Calculated properties

WSnO4 in P4/mmm (-2.4% biaxial strain in the (110) plane) was studied in DFT (PBE), where its strain normal to the (110) plane equals 0.959 %.
CsCl-type iron monoaluminide (-2% biaxial strain in the (110) plane) was studied in DFT (PBEsol) (remark: doubtful), where its strain normal to the (110) plane equals 1.087 %.